Calculated properties

With r2SCAN, we obtain for SrCa<sub>2</sub>LaIr (space group #63) a width of the hyperbolic energy window of 0.00 eV, a chroma C* of 10, a CIELAB L* of 76, a color coordinate a* of 5, a b* of 9 and a minimum plasma frequency over polarization directions of 2.42 eV.

Calculations on SnBi8Se (space group R3m) with r2SCAN+rVV10 yield a width of the hyperbolic energy window of 0.00 eV, a chroma C* of 2, a CIELAB L* of 88, a color coordinate a* of -1, a b* of -2 and a flat-surface absorptance averaged over the solar spectrum of 31 %.

Calculations on iridium ditelluride (IrTe<sub>2</sub>) (space group #12) with r2SCAN yield a width of the hyperbolic energy window of 0.00 eV, a chroma C* of 3, a CIELAB L* of 78, a color coordinate a* of -3, a b* of 1 and a minimum plasma frequency over polarization directions of 1.16 eV.

With r2SCAN, we obtain for Li<sub>2</sub>ScZr<sub>4</sub>Se<sub>8</sub> (space group #12) a width of the hyperbolic energy window of 0.00 eV, a chroma C* of 14, a CIELAB L* of 51, a color coordinate a* of -9, a b* of -11 and a minimum plasma frequency over polarization directions of 3.09 eV.

With r2SCAN, we obtain for Li2MgZnTi12N16 (space group P4/mmm) a width of the hyperbolic energy window of 0.00 eV, a chroma C* of 12, a CIELAB L* of 63, a color coordinate a* of -6, a b* of -10 and a minimum plasma frequency over polarization directions of 4.71 eV.

Calculations on alpha-thorium disilicide with r2SCAN yield a width of the hyperbolic energy window of 0.00 eV, a chroma C* of 8, a CIELAB L* of 83, a color coordinate a* of 4, a b* of 7 and a minimum plasma frequency over polarization directions of 5.50 eV.

Calculations on MgCuSn (space group #187) with r2SCAN yield a width of the hyperbolic energy window of 0.03 eV, a chroma C* of 1, a CIELAB L* of 84, a color coordinate a* of -1, a b* of 0.0 and a minimum plasma frequency over polarization directions of 3.78 eV.

With r2SCAN, we obtain for Nd<sub>4</sub>SbTe<sub>3</sub> (space group #221) a width of the hyperbolic energy window of 0.00 eV, a chroma C* of 11, a CIELAB L* of 53, a color coordinate a* of -6, a b* of -9 and a minimum plasma frequency over polarization directions of 4.85 eV.

With r2SCAN+rVV10, we obtain for CaLaY<sub>2</sub>Te<sub>4</sub> (space group #123) a width of the hyperbolic energy window of 0.00 eV, a chroma C* of 26, a CIELAB L* of 39, a color coordinate a* of 21, a b* of -15 and a minimum plasma frequency over polarization directions of 4.71 eV.

Calculations on B2 ruthenium aluminide with r2SCAN yield a width of the hyperbolic energy window of 0.00 eV, a chroma C* of 34, a CIELAB L* of 63, a color coordinate a* of 34, a b* of -1 and a minimum plasma frequency over polarization directions of 8.02 eV.

With r2SCAN, we obtain for NbMo<sub>2</sub>Al (space group #131) a width of the hyperbolic energy window of 0.00 eV, a chroma C* of 2, a CIELAB L* of 80, a color coordinate a* of 2, a b* of -1 and a minimum plasma frequency over polarization directions of 2.74 eV.

With r2SCAN, we obtain for LiGe (space group I41/amd) a width of the hyperbolic energy window of 0.00 eV, a chroma C* of 3, a CIELAB L* of 79, a color coordinate a* of 2, a b* of -3 and a minimum plasma frequency over polarization directions of 4.58 eV.

With r2SCAN, we obtain for Hf<sub>3</sub>C<sub>2</sub>Cl<sub>2</sub> (space group #166) a width of the hyperbolic energy window of 1.08 eV, a chroma C* of 9, a CIELAB L* of 63, a color coordinate a* of -2, a b* of 9 and a minimum plasma frequency over polarization directions of 0.38 eV.

Calculations on C15 Laves phase BaPd2 (space group Fd-3m) with r2SCAN yield a width of the hyperbolic energy window of 0.00 eV, a chroma C* of 5, a CIELAB L* of 77, a color coordinate a* of 0.00, a b* of 5 and a minimum plasma frequency over polarization directions of 2.00 eV.

Calculations on Ti5N2 (space group C2/c) with r2SCAN yield a width of the hyperbolic energy window of 0.00 eV, a chroma C* of 2, a CIELAB L* of 76, a color coordinate a* of -2, a b* of 1 and a minimum plasma frequency over polarization directions of 1.87 eV.

Calculations on Mg10Ti4TaCO9N5 (space group P3m1) with r2SCAN yield a width of the hyperbolic energy window of 0.41 eV, a chroma C* of 23, a CIELAB L* of 39, a color coordinate a* of 23, a b* of -3 and a minimum plasma frequency over polarization directions of 0.00 eV.